First-principles data

crystal & symmetry & case & method & remark & result \\
\hline
Al3Sc & Pm-3m & free-standing 1.89 nm thick (111) film, 8 atomic layers, with 3.5 O atoms/nm² adsorbed in an ordered layer on the top face & r²SCAN & - & DOS(E$_{F}$) normalised by the number of atoms in the conductor 0.322 states/(eV atom) \\
tungsten disilicide & I4/mmm, #139 & random distribution of tungsten vacancies, W-site fraction 37%, overall site fraction 12.2/100 & LDA on PBEsol geometries & many defects may have changed form on relaxing; a cell changed shape, which a film might not allow & density of states at the Fermi level 0.22 states/(eV atom) \\
cobalt monosilicide & P2$_{1}$3, #198 & self-supporting film (orientation (100), thickness 1.31 nm), 24 atomic layers thick, both Co/Si surface layers 0.87 Å above the subsurface Co/Si layer as cut & PBEsol on rescaled r²SCAN geometries & functionals differ widely on its moments & density of states at the Fermi level 0.529 states/(eV atom) \\
Al3Ti & I4/mmm & randomly placed Al atoms on Ti sites, D022 structure, 3.1 per 100 lattice sites, or 12% of the Ti sites & LDA on PBEsol geometries & - & density of states at the Fermi level 0.45 states/(eV atom) \\
titanium nitride & Fm$\bar{3}$m, #225 & random distribution of titanium vacancies, Ti-site fraction 12%, overall site fraction 5.8/100 & r²SCAN on PBEsol geometries & - & density of states at the Fermi level 0.29 states/(eV atom) \\
copper dialuminide & I4/mcm, #140 & nitrogen atoms inserted at random interstitial positions, 2.9 for every 100 atomic sites of the perfect crystal & PBEsol & - & density of states at the Fermi level 0.32 states/(eV atom) \\
MoP & P-6m2 & free-standing 0.84 nm thick (10-10) film, 6 atomic layers, unlike faces with the top one P-terminated & PBEsol + non-self-consistent spin-orbit coupling on rescaled r²SCAN geometries & - & density of states at the Fermi level 0.822 states/(eV atom) \\
TiC & Fm-3m & randomly placed Si atoms on Ti sites, 2.9 per 100 lattice sites, or 6% of the Ti sites & r²SCAN on PBEsol geometries & - & density of states at the Fermi level 0.13 states/(eV atom) \\
rhodium metal & Fm$\bar{3}$m, #225 & boron atoms inserted at random interstitial positions, 5.8 for every 100 atomic sites of the perfect crystal & PBEsol & - & density of states at the Fermi level 1.3 states/(eV atom) \\
zirconium nitride & Fm$\bar{3}$m, #225 & randomly distributed substitutional O on N sites, N-site fraction 12%, overall site fraction 5.8/100 & PBEsol & - & density of states at the Fermi level 0.31 states/(eV atom) \\
NiSi2 & Fm-3m & randomly placed C atoms on Si sites, 2.9 per 100 lattice sites, or 4% of the Si sites & PBEsol & - & density of states at the Fermi level 0.27 states/(eV atom) \\
Al$_{3}$Hf & I4/mmm, #139 & site-exchange disorder, D0_22 phase, LRO parameter η = 0.00, 1 = fully ordered, 0 = fully disordered & LDA on PBEsol geometries & a cell changed shape, which a film might not allow & density of states at the Fermi level 0.50 states/(eV atom); energy per atom relative to the perfect crystal 0.232 eV per atom \\